{"formula": "ScBN₂(001)", "sg": "C2/m, #12", "case": "9.8 Å thick film", "xc": "rev-vdW-DF2", "density of electronic states g(E) within roughly 0.2 eV on either side of the Fermi level [states/eV per atom]": 0.115}
{"formula": "Rh₃Sn", "sg": "Pm3̄m, #221", "xc": "DFT-r2SCAN", "density of electronic states g(E) within roughly 0.2 eV on either side of the Fermi level [states/eV per atom]": 0.926, "average vF [10⁵ m/s]": 3.530}
{"formula": "Y₃RhGa₃Sn₂", "case": "slab model of the (101̄0) surface, thickness t ≈ 12 Å (ordered-cell indices), Ge substitution at the outermost Sn sites", "xc": "DFT-r2SCAN", "density of electronic states g(E) within roughly 0.2 eV on either side of the Fermi level [states/eV per atom]": 0.327}
{"formula": "Ba3Sr2Pt", "sg": "Immm", "case": "(100) surface, 8.8 Å film", "xc": "DFT-r2SCAN", "density of electronic states g(E) within roughly 0.2 eV on either side of the Fermi level [states/eV per atom]": 0.942}
{"formula": "LaRh₂P₂(100)", "sg": "I4/mmm, #139", "case": "6.2 Å thick film", "xc": "DFT-PBEsol", "density of electronic states g(E) within roughly 0.2 eV on either side of the Fermi level [states/eV per atom]": 0.856}
{"formula": "ZrCuSn(112̄0)", "sg": "P6₃mc, #186", "case": "6.6 Å thick film", "xc": "DFT-PBEsol", "density of electronic states g(E) within roughly 0.2 eV on either side of the Fermi level [states/eV per atom]": 0.796}
{"formula": "K₂PdNiH₆(112̄0)", "sg": "P3̄m1, #164", "case": "8.4 Å thick film", "xc": "DFT-PBEsol", "density of electronic states g(E) within roughly 0.2 eV on either side of the Fermi level [states/eV per atom]": 0.097}
{"formula": "Ta₂Rh₃", "sg": "Fdd2, #43", "xc": "r2SCAN+SOC", "density of electronic states g(E) within roughly 0.2 eV on either side of the Fermi level [states/eV per atom]": 0.641}
{"formula": "Ti2CoGa3", "sg": "P63/mmc", "case": "(10-10) surface, 8.7 Å film", "xc": "r2SCAN+rVV10", "density of electronic states g(E) within roughly 0.2 eV on either side of the Fermi level [states/eV per atom]": 0.544, "spin polarization near the Fermi level [%]": 4.00, "largest local magnetic moment (spin contribution) [μ_B]": 1.038}
{"formula": "CuZnAs(110)", "sg": "F4̄3m, #216", "case": "10.1 Å thick film", "xc": "DFT-r2SCAN", "density of electronic states g(E) within roughly 0.2 eV on either side of the Fermi level [states/eV per atom]": 0.206}
{"formula": "YPt2In", "case": "(010) film, about 9 Å thick (on the ordered crystal's own axes), with Cd for the outermost In", "xc": "DFT (LDA)", "density of electronic states g(E) within roughly 0.2 eV on either side of the Fermi level [states/eV per atom]": 0.534}
{"formula": "NbMoN(100)", "sg": "P4/nmm, #129", "case": "7.7 Å thick film", "xc": "TM", "density of electronic states g(E) within roughly 0.2 eV on either side of the Fermi level [states/eV per atom]": 0.679}